Computed values

At the DFT-LDA level, Pt3Ni2Au intermetallic (P4/mmm, #123) (under 10 GPa) shows a magnetic moment per atom of 0.17 μB/atom.
At the HSE level, the lutetium rhodium antimonide Lu2Rh2Sb (Immm, #71) shows a D(E) averaged from about 0.2 eV below to about 0.2 eV above EF of 0.271 states/eV per atom.
According to MS2, the iridium indium sulfide IrInS (Pmn2_1, #31) has a harmonic average of the effective mass of holes over crystal directions of 0.608 m_0.
According to PET-OMat-S (machine-learned potential), the tantalum oxide Ta2O5 (Pmmn, #59) (-3% biaxial strain in (001), no Poisson relaxation) has a strain energy Es of 44.84 meV/atom and a mean in-plane stress (negative in compression) of -17.62 GPa.
According to HSEsol, the zirconium nickel germanide Zr2NiGe (P2_1/m, #11) has an atomic volume of 17.4 A^3/atom.
According to r²SCAN, Nb5Ru intermetallic (P4/mmm, #123) has a lattice parameter a of 3.239 Å, a unit-cell edge length c of 9.834 Å, a theoretical density of 9.101 g cm⁻³, a mean nearest-neighbour distance of 2.804 Å, a shortest Nb–neighbor distance in the first coordination shell of 2.776 Å and a maximum first-shell Nb–neighbour separation r_max of 3.348 Å.
At the DFT-LDA level, the aluminum boride Al2B (P-3m1, #164) shows an atomic volume of 13.6 A^3/atom.
At the HISS+SOC level, Cu3Ni3Sn2 intermetallic (Fmmm, #69) (+3% isotropic strain within the (100) plane) (remark: doubtful: it relaxed to a cell whose proportions differ from the given one's by over 8%) shows a D(E) averaged from about 0.2 eV below to about 0.2 eV above EF of 0.343 states/eV per atom, a strain energy Es of 4.994 meV/atom and a mean in-plane stress (negative in compression) of 2.137 GPa.
According to SevenNet-l3i5 (machine-learned potential), Ca4N2ClI (R-3m, #166) has a single-crystal elastic constant C44 of 23.37 GPa, a ν_VRH of 0.279, a polycrystalline longitudinal sound velocity of 5.237 km/s, a transverse acoustic velocity vT in polycrystalline form of 2.898 km/s and a Debye temperature (elastic) of 346.9 K.
According to HSE, HgCdZn2S3Se (Amm2, #38) (+0.75% isotropic strain within the (100) plane) has an atomic volume of 23.7 A^3/atom.
According to HISS, Zn3Cd4S5Te2 (R3m, #160) (under 4.5 GPa) has a calculated Eg of 0.76 eV.
According to HSE, the titanium selenide Ti2Se3 (R-3c, #167) has a min. optical phonon freq. at Γ (imag. as negative) of 91.69 cm^-1.